Calculated properties

Q: What does r2SCAN with the RPA's correction give for a neutral O vacancy in scheelite ZrGeO4?
A: The O vacancy formation energy with RPA correction is 4.52 eV.

Task: estimate the r2SCAN with the RPA's correction result for a neutral O vacancy in tetragonal Cd3SiO5 (P4/nmm, No. 129).
Answer: O vacancy formation energy with RPA correction 3.11 eV

Q: What does r2SCAN with the RPA's correction give for a neutral O vacancy in rhombohedral ScIn(BO3)2 (R-3, No. 148)?
A: The O vacancy formation energy with RPA correction is 6.29 eV.

Task: estimate the r2SCAN with the RPA's correction result for a neutral O vacancy in monoclinic HfZrO4 (P21, No. 4).
Answer: O vacancy formation energy with RPA correction 6.72 eV

Task: estimate the r2SCAN with the RPA's correction result for a neutral O vacancy in wolframite-type MgWO4.
Answer: O vacancy formation energy with RPA correction 5.60 eV